DFT results

Compound, Space group, Method, Enthalpy of mixing ΔH_mix from the R-3m end members SrSn2Sb2 and SrSn2As2 [meV atom⁻¹]
Sr2Sn4SbAs3, No. 8, optB88-vdW, 9.357